{"formula": "GaAlNSb", "sg": "R3m", "xc": "rVV10", "calculated band gap [eV]": 0.00}